First-principles data

Task: estimate the optPBE-vdW result for Ca3Ga2Ge4 (C2/m) (remark: doubtful: it includes the strain energy of another functional's geometry).
Answer: formation energy -0.51 eV/atom

Q: What does MACE-MPA-0 (machine-learned potential) give for Cd2MgZn3O6 (Cm)?
A: The formation energy is -1.61 eV/atom.

Task: estimate the DFT (PBEsol) result for CdHg6SeS6 (Imm2).
Answer: formation energy -0.26 eV/atom

Q: What does DFT (PBEsol) give for AlRu₃Sc₂ (No. 65)?
A: The formation energy is -0.53 eV/atom.

Task: estimate the DFT-LDA result for Nb4Co3Ni3Al2 (Pm) (remark: doubtful: it includes the strain energy of another functional's geometry).
Answer: formation energy -0.37 eV/atom

Task: estimate the hybrid DFT (HSE06) result for CdInLiSe₂Te (No. 1).
Answer: formation energy -0.85 eV/atom

Q: What does r2SCAN+rVV10 give for Ag₂Cr₂S₆Si (No. 12) (remark: not the ground state; doubtful: it includes the strain energy of another functional's geometry)?
A: The formation energy is -0.76 eV/atom.

Task: estimate the rev-vdW-DF2 result for AuBi₂F₁₂ (No. 2).
Answer: formation energy -1.69 eV/atom

Task: estimate the DFT (r2SCAN) result for Au₃InSc₄ (No. 166).
Answer: formation energy -0.79 eV/atom

Q: What does vdW-DF2 give for ordered NbW₀.₈Mo₀.₂ (No. 123) (remark: doubtful: it includes the strain energy of another functional's geometry)?
A: The formation energy is -0.01 eV/atom.

Q: What does DFT (PBEsol) give for Hf4Pd2Ag5Au (I4mm)?
A: The formation energy is -0.37 eV/atom.

Q: What does rev-vdW-DF2 give for IrNiScTi (No. 216) (remark: doubtful: it includes the strain energy of another functional's geometry)?
A: The formation energy is -0.71 eV/atom.

Task: estimate the DFT (PBEsol) result for AsNbRh (No. 62).
Answer: formation energy -0.66 eV/atom

Task: estimate the hybrid DFT (HSE06) result for La₂Sb₂Y (No. 127) (remark: doubtful: it includes the strain energy of another functional's geometry).
Answer: formation energy -1.24 eV/atom

Q: What does DFT (r2SCAN) give for FeSSe (No. 14)?
A: The formation energy is -0.41 eV/atom.

Task: estimate the optB88-vdW result for LaP₅Y₄ (No. 71) (remark: doubtful: it includes the strain energy of another functional's geometry).
Answer: formation energy -1.74 eV/atom

Q: What does DFT (PBEsol) give for Ag₃BaO₆Sr₂ (No. 12) (remark: doubtful: it relaxed to a cell whose proportions differ from the given one's by over 8%)?
A: The formation energy is -1.53 eV/atom.

Q: What does SOGGA give for a sheet of Hf2Zr2VSe10 (C2/m) (1 layer) (remark: doubtful: it includes the strain energy of another functional's geometry)?
A: The formation energy is -1.11 eV/atom.

Task: estimate the DFT (PBEsol) result for AgCd₂GaO₄ (No. 39).
Answer: formation energy -1.09 eV/atom

Q: What does DFT-LDA give for MgZn3Bi2Sb2N8 (P1) (remark: doubtful: it includes the strain energy of another functional's geometry)?
A: The formation energy is -0.10 eV/atom.

Q: What does hybrid DFT (HSE06) give for AlGa₂Mg₃ (No. 72) (remark: doubtful: it includes the strain energy of another functional's geometry)?
A: The formation energy is -0.10 eV/atom.

Q: What does PET-MAD-S 1.6 (machine-learned potential) give for Ga₂SiV₅ (No. 140)?
A: The formation energy is -0.34 eV/atom.

Q: What does SCAN give for B₃C₅U₄ (No. 25) (remark: doubtful: it includes the strain energy of another functional's geometry)?
A: The formation energy is -0.31 eV/atom.

Q: What does DFT (r2SCAN) give for Ca₂Se₄Si (No. 65)?
A: The formation energy is -1.34 eV/atom.